Within r²SCAN+U, CrCeSbO6 in P-31c is found to have a maximum sphere-projected spin moment of 2.40 Bohr magnetons.